Computed values

| Formula | Space group | Functional | Remark | E_f [eV/atom] |
|---|---|---|---|---|
| ordered Ta0.75Nb0.25Se2 | R-3m, No. 166 | HSE06+D3(BJ) | - | -0.89 |
| Y3Sc2GaN6 | P4/mmm, No. 123 | r2SCAN+SOC | - | -1.59 |
| Co3Pt6Ni2Pd | P-1, No. 2 | vdW-DF-cx | doubtful: it includes the strain energy of another functional's geometry | -0.02 |
| AgSn2Bi3 | Cc | DFT (r2SCAN) | - | 0.14 |
| Hf3Co4Zn | R-3m, No. 166 | GAM | doubtful: it includes the strain energy of another functional's geometry | -0.19 |
| Co4AsP3SeS3 | R3, No. 146 | DFT (r2SCAN) | - | -0.52 |
| MnCoIrSn | Pmmm, No. 47 | DFT (LDA) | - | 0.03 |
| Ta2NbB4 | Immm, No. 71 | DFT (r2SCAN) | - | -0.84 |
| CuPt-ordered Ga0.5Al0.5As | R3m, No. 160 | RPA@r2SCAN | - | -0.55 |
| Cu2ZnO4 | I4_1/amd, No. 141 | r2SCAN+D4 | - | -0.92 |
| YTaN2O | Ima2, No. 46 | DFT (r2SCAN) | - | -2.21 |
| Na3ScCl6 | R-3, No. 148 | BEEF-vdW | - | -2.09 |
| Ir2PdLi3 | Cmmm, No. 65 | SevenNet-0 (machine-learned potential) | - | -0.09 |
| Ca4ZnSe5 | R-3m, No. 166 | DFT (r2SCAN) | - | -1.93 |
| CsBeAs | P4/nmm | vdW-DF3-opt1 | - | -0.40 |
| BaSbO3 | R3, No. 146 | r2SCAN+D4 | - | -2.13 |
| ZrW2MoSi8 | Pmmm, No. 47 | DFT (r2SCAN) | - | -0.33 |
| BeZnS2 | P-4m2, No. 115 | PET-MAD-S 1.6 (machine-learned potential) | - | -1.12 |
| ScRhNiIn | F-43m, No. 216 | mBEEF | - | -0.67 |
| GaPS2Se2 | C2, No. 5 | DFT (r2SCAN) | - | -0.45 |
| K2NaRbAg2Bi2 | Pm, No. 6 | r2SCAN+D3(BJ)-ATM | - | -0.38 |
| Sc2GeSe4 | R-3m | optB86b-vdW | doubtful: it includes the strain energy of another functional's geometry | -0.64 |
| Pd2InAl | P63/mmc | MACE-MPA-0 (machine-learned potential) | - | -0.64 |
| Pb3SnS4 | C2/m, No. 12 | DFT (r2SCAN) | - | -0.62 |
| CdMgZn2Te4 | I-4 | hybrid DFT (HSE06) | doubtful: it includes the strain energy of another functional's geometry | -0.71 |
| CuNiGaAl | P4mm, No. 99 | MS0 | - | -0.39 |
| V2PdAuS4 | P-3m1 | r2SCAN+SOC | - | -0.85 |
| HfAlC2 | P4/mmm, No. 123 | DFT (LDA) | - | -0.07 |
| Ga3Al3P2Sb4 | P3m1, No. 156 | N12 | - | -0.09 |
| Pd3PtGeSi3 | P4mm, No. 99 | r2SCAN+SOC | doubtful: it includes the strain energy of another functional's geometry | -0.19 |
| Cd2GeSiAsP3 | P1, No. 1 | DFT (r2SCAN) | - | -0.22 |
| Na2PbGeTeSe3 | Cm, No. 8 | DFT (PBEsol) | - | -0.62 |